Computed values

- wurtzite-structured GaN(0001) thin film with nitrogen-terminated MoN(0001) top and bottom electrodes shorted together, 8 cation planes thick, NiAs-type MoN strained to fit the film, abrupt single-domain model, at the interface that the polarization points toward: r2SCAN+rVV10 (remark: not checked against measurements; an electrode reconstructed) areal density of contacts from the film's Ga to the electrode's N 11.4 per nm², shortest length of contacts from the film's Ga to the electrode's N 2.01 Å, mean length of contacts from the film's Ga to the electrode's N 2.01 Å, areal density of contacts from the film's Ga to the electrode's Mo 11.4 per nm², shortest length of contacts from the film's Ga to the electrode's Mo 3.25 Å, mean length of contacts from the film's Ga to the electrode's Mo 3.26 Å
- wurtzite-structured Ga₀.₆₇Sc₀.₃₃N(0001) thin film with nitrogen-terminated WN(0001) top and bottom electrodes shorted together, 8 cation planes thick, ordered alloy with zigzag chains of the rarer cation, NiAs-type WN strained to fit the film, abrupt single-domain model, at the interface that the polarization points toward: r2SCAN+rVV10 (remark: not checked against measurements; an electrode reconstructed) areal density of contacts from the film's Ga to the electrode's N 3.5 per nm², shortest length of contacts from the film's Ga to the electrode's N 2.00 Å, mean length of contacts from the film's Ga to the electrode's N 2.00 Å, areal density of contacts from the film's Sc to the electrode's N 10.6 per nm², shortest length of contacts from the film's Sc to the electrode's N 2.35 Å, mean length of contacts from the film's Sc to the electrode's N 2.36 Å